Calculated properties

hydroxylated wurtzite ZnO(0001), with 5.6 bridging OH per nm², surface O atom (bonded to 2 H and Zn; donating 2 H bonds to O; 0.6 Å above the adsorbate-free surface's top heavy atom) beside intact adsorbed HfCl4, coverage 0.92 per nm² by PBEsol ΔSCF on r2SCAN+rVV10 geometries (remark: its lab check passed, but had no case like this; the slab has an unscreened polarization field; the slab's own field lowers the top's lines by roughly 0.2 eV against the substrate's; a bond of the surface opens) => binding energy Eb of the oxygen 1s level with respect to the vacuum level of the surface without adsorbates (calibrated to one measured line) 535.77 eV, XPS chemical shift of O 1s from the substrate component 2.25 eV